- hafnon (hafnium orthosilicate), silicon-site vanadium: r²SCAN nearest-neighbour V–O distance, charge state +1 1.70 Å, V dopant offset from the lattice site at q = +1 0.00 Å, nearest-neighbour V–O distance, charge state 0 1.77 Å, V dopant offset from the lattice site at q = 0 0.00 Å, nearest-neighbour V–O distance, charge state -1 1.84 Å, V dopant offset from the lattice site at q = -1 0.00 Å